Calculated properties

Task: estimate the scalar-relativistic r²SCAN result for an isolated neutral N–Y atom pair (lowest potential curve found, separated-atom asymptote set to zero) (remark: not checked against measurements).
Answer: interaction energy at a separation of 1 Å 37.87 eV, interaction energy at a separation of 1.1 Å 20.30 eV, interaction energy at a separation of 1.2 Å 9.893 eV, interaction energy at a separation of 1.3 Å 3.641 eV, interaction energy at a separation of 1.4 Å -0.144 eV and interaction energy at a separation of 1.5 Å -2.391 eV

Q: What does r2SCAN give for an ordered alloy with Sb on 1 of 8 As sites in GaAs in F-43m (neutral Ga8As7Sb cell of symmetry F-43m, in shear on (111) along [11-2], other stresses relaxed)?
A: The shear stress (true) at 21% applied shear strain is 5.17 GPa, the shear stress (true) at 24.5% applied shear strain is 5.49 GPa, the shear stress (true) at 28% applied shear strain is 5.69 GPa, the shear stress (true) at 31.5% applied shear strain is 5.74 GPa, the shear stress (true) at 35% applied shear strain is 5.73 GPa and the shear stress (true) at 38.5% applied shear strain is 5.73 GPa.

Q: What does B2GP-PLYP-D3(BJ)//ωB97X-D3(BJ) give for the gas-phase dissociative ionization e⁻ + HfCl2(NH2) → HfCl2⁺ + NH2 + 2 e⁻ (remark: not checked against measurements)?
A: The reaction threshold energy from thermochemistry at 0 K is 12.03 eV.

Q: What does PBE0-D3(BJ)/SMD//B3LYP-D4 give for the aqueous cleavage of the Si-O bond of C6H18O3Si3 (SMILES C[Si]1(C)O[Si](C)(C)[O:2][Si:1](C)(C)O1, between its mapped atoms) by water (direct mechanism in pure water, no adduct, 3 extra explicit H2O) (remark: this method missed its lab check; the change with temperature is unreliable)?
A: The per-bond log10 TST rate (rate in s⁻¹) in water alone at T = 80 °C is -9.5 and the per-bond log10 TST rate (rate in s⁻¹) in water alone at T = 160 °C is -7.2.

Q: What does r²SCAN+rVV10 give for atomic F adsorbed on α-quartz SiO2(0001) with 9.7 geminal silanols per nm² (coverage of 0.70 nm⁻²) (remark: a bond of the surface opens)?
A: The adsorption-induced deformation energy of the surface is 6.12 eV, the adsorbate-slab interaction energy, excluding deformation energies is -7.16 eV, the nonlocal dispersion contribution to the adsorption energy is -0.07 eV, the adsorption-induced change in zero-point energy is 0.07 eV and the maximum adsorbate vibrational wavenumber (harmonic approximation) is 852 cm⁻¹.

Q: What does PBEsol ΔSCF on r²SCAN+rVV10 geometries give for a surface Hf atom (bonded to 7 O; 2.2 Å below the surface's top heavy atom; one of 2 alike) of clean a-HfO2 slab (remark: its lab check passed, but had no case like this; one small patch, and a learned potential made the glass; less sure for a transition metal in a compound)?
A: The Hf 4f7/2 core-level shift with respect to the substrate line is 0.24 eV.

Task: estimate the LDA on rescaled PBEsol geometries result for a (111) slab of copper (Cu) in Fm-3m, No. 225 (non-reconstructed) (remark: not checked against measurements).
Answer: surface energy σ 1.77 J/m2
Experimentally, Cu (Fm-3m) has a mean surface energy of 1.67 J/m².

Task: estimate the HSE06 ΔSCF on r²SCAN+rVV10 geometries result for a Ti atom (in Cl3Ti; bonded to 3 Cl, and to 2 O of the surface) of the adsorbed product of the step O-H* + TiCl4 → O-TiCl3* + HCl on a-InGaZnO4 with OH coverage of 6.9 nm⁻² (surface coverage 0.86 nm⁻²) (remark: its lab check passed, but had no case like this; one small patch, and a learned potential made the glass; the surface is metastable, as it has a lower form; its calibration, in a metal, may not carry over; the product may have lower forms; less sure, as electrons probably drifted into a level that the hole pulls down; less sure for a transition metal in a compound).
Answer: Ti 2p3/2 binding energy (referenced to the vacuum level of the adsorbate-free surface, calibrated to one measured line) 462.87 eV

Q: What does optB88-vdW on rev-vdW-DF2 geometries give for an ordered monolayer of the thiol C11H24S (R-SH → RS* + ½ H2, R = undecyl) on clean tungsten (110) surface (surface density 4.04 molecules per nm², 2 in each cell) (remark: not checked against measurements)?
A: The reaction energy per molecule relative to the uncoated surface and gas-phase molecules (negative = favorable) is -3.46 eV.

Q: What does r2SCAN give for polar orthorhombic (Pca21) Hf0.5Zr0.5O2 with Ti on 6.25% of the cation sites (stress-free, one quasi-random Hf15Zr15Ti2O64 cell, uniform polarization reversal with the polar and spacer layers swapping roles) (remark: not checked against measurements)?
A: The energy offset of the reversed-polarization state from the starting state, without dopant migration is 0.0 meV per formula unit and the spontaneous polarization Ps (half the switched charge along c) is 50.4 μC/cm2.

Task: estimate the transition-state theory on HSE06-D3(BJ)//r²SCAN+rVV10 result for the reaction NH3(g) → NH2* + H* (dissociative adsorption; NH2 goes to the Ga atom and H to the N atom) at two bonded surface atoms (bare Ga and bare N) on clean (10-10) face of GaN in which one scandium atom occupies the nearest like surface site sharing no bond with the reaction site (A = 1.32 nm² per surface cell) (remark: r2SCAN+rVV10 missed its lab check on barriers; the adsorbed state is at another site).
Answer: log10 k (s⁻¹) for barrier crossing from the adsorbed state, 700 °C 9.1, log10 k (s⁻¹) for barrier crossing from the adsorbed state, 900 °C 9.9 and log10 k (s⁻¹) for barrier crossing from the adsorbed state, 1100 °C 10.4

Q: What does rev-vdW-DF2 with spin-orbit coupling give for a 4-layer stack of MoS2 in AbA CaC AcA CbC stacking (sites lettered from the bottom, anions in capitals) (remark: not checked against measurements)?
A: The computed energy band gap is 0.98 eV.

Q: What does r²SCAN + Boltzmann transport with a constant mean free path give for ZrPdSi in Pnma (r2SCAN structure, axes b < a < c) (remark: this method missed its lab check; the bands' parts of the mean Hall coefficient nearly cancel, so unequal scattering could change even its sign)?
A: The ordinary low-field Hall coefficient RH for B ∥ a at 295 K (negative for electrons) is -196 ×10⁻¹⁰ m³/C, the ordinary RH (B ∥ b, B → 0, 295 K) is 79.3 ×10⁻¹⁰ m³/C, the ordinary Hall coefficient R0 in the low-field limit (T = 295 K, H ∥ c, negative for electrons) is 60.6 ×10⁻¹⁰ m³/C and the orientationally averaged weak-field ordinary Hall coefficient at 295 K is -18.8 ×10⁻¹⁰ m³/C.

Q: What does ωB97M-V//ωB97X-D3(BJ) give for gaseous GeCl2(NMe3) (name: dichloro(trimethylamine)germanium)?
A: The weight of Ge-centered 4p orbitals in the fragmented anion's excess-electron orbital is 85 %, the weight of Cl-centered 3p orbitals in the fragmented anion's excess-electron orbital is 12 % and the ⟨r²⟩^(1/2) of the extra electron's orbital in the dissociated anion is 1.9 Å.

Task: estimate the r²SCAN-D4//ωB97X-D3(BJ) result for the gas-phase dissociation Ru(CO)2(CNMe) → Ru(CO)2 + CNMe (CNMe: methyl isocyanide) (remark: not checked against measurements).
Answer: D_0 2.01 eV

Task: estimate the PBEsol result for Zr-doped Pca21 HfO2, 25% of cation sites, with (010)-layered dopants occupying adjacent cation planes in sequence (mechanically free, Hf24Zr8O64 cell, lowest of the unconstrained pathways found for reversing the polarization of 32 formula units) (remark: not checked against measurements).
Answer: ΔEsw (switching barrier) 60.8 meV per formula unit